Simulation summary

## Nb4ZnC2P (P-6m2)
PBEsol results
mean density of states in a window of roughly ±0.4 eV centred on E_F: 0.329 states/eV per atom

## AgGa4Al3 (P-1), neutral Al vacancy (10-fold site), 32-atom cell, from the pure elements
MS1 results
remark: doubtful: it includes the strain energy of another functional's geometry
formation energy: 0.3 eV

## Nb4Ni (Fmmm, orthorhombic)
r²SCAN results
volume: 16 A^3/atom

## Pd3CuZn(001) surface (Cmcm, orthorhombic), 8.1 Å thick
HSE12s results
mean density of states in a window of roughly ±0.2 eV centred on E_F: 0.213 states/eV per atom

## Ga2Al2N3P (R3m)
HSE06 results
mean density of states in a window of roughly ±0.2 eV centred on E_F: 0.064 states/eV per atom

## BaInTaO5(010) surface (C2/c, monoclinic), 9.7 Å thick
HSE06 results
γ_surf: 2.0 J m-2

## Sc3Ta2NbC6 (C2/m, monoclinic)
SevenNet-l3i5 (machine-learned potential) results
lowest zone-center optical phonon frequency (negative if imaginary): 103.6 cm^-1

## YPt2Sn(10-10) surface (P6_3/mmc, hexagonal), 7.8 Å thick
SOGGA results
work function: 3.8 eV